Computed values

Task: estimate the DFT-LDA result for CoCuNi$_{2}$Pt$_{4}$ (P4mm, No. 99).
Answer: D(E) averaged from about 0.4 eV below to about 0.4 eV above E$_{F}$ 1.312 states/eV per atom, spin polarization near the Fermi level -27.69 % and largest on-site spin moment 1.811 μ_B

Q: What does r2SCAN meta-GGA give for Al$_{6}$FeZn$_{2}$ (P31m, No. 157)?
A: The D(E) averaged from about 0.4 eV below to about 0.4 eV above E$_{F}$ is 0.379 states/eV per atom.

Task: estimate the DFT (PBEsol) result for a vanadium-for-Cr substitution (site 1 of 2) in trichromium dicarbide (Cmcm, No. 63) (site fraction 1/18).
Answer: D(E) averaged from about 0.4 eV below to about 0.4 eV above E$_{F}$ 0.744 states/eV per atom

Task: estimate the HISS result for a v$_{\mathrm{Sc}}^{0}$ center in Mg$_{4}$ScZn$_{5}$ (P4/mmm, No. 123) (40-atom host supercell).
Answer: D(E) averaged from about 0.4 eV below to about 0.4 eV above E$_{F}$ 0.272 states/eV per atom

Q: What does optPBE-vdW give for a Zn$_{\mathrm{Mg}}$ center in Mg$_{2}$MoPd$_{9}$ (P4/mmm, No. 123) (site fraction 1/8)?
A: The D(E) averaged from about 0.4 eV below to about 0.4 eV above E$_{F}$ is 0.789 states/eV per atom.

Task: estimate the DFT (PBEsol) result for a Va$_{\mathrm{N}}^{0}$ center (site 3 of 4) in C$_{2}$Hf$_{5}$N$_{4}$V (P3m1, No. 156) (48-atom host supercell) (remark: doubtful: the cells may differ in a second way, such as a distortion that only some of them made, so their differences needn't come from the stated change).
Answer: D(E) averaged from about 0.4 eV below to about 0.4 eV above E$_{F}$ 0.308 states/eV per atom

Task: estimate the DFT (PBEsol) result for a v$_{\mathrm{Co}}^{0}$ center (site 2 of 2) in Co$_{4}$Ni$_{3}$Pt (Pmma, No. 51) (32-atom host supercell).
Answer: D(E) averaged from about 0.4 eV below to about 0.4 eV above E$_{F}$ 1.116 states/eV per atom, spin polarization near the Fermi level -65.31 %, total spin moment per cell 35.53 μ_B and largest on-site spin moment 1.819 μ_B

Task: estimate the r2SCAN+SOC result for a neutral In-on-Zr antisite in ZrAg2In (P4mm) (32-atom cell).
Answer: D(E) averaged from about 0.4 eV below to about 0.4 eV above E$_{F}$ 0.486 states/eV per atom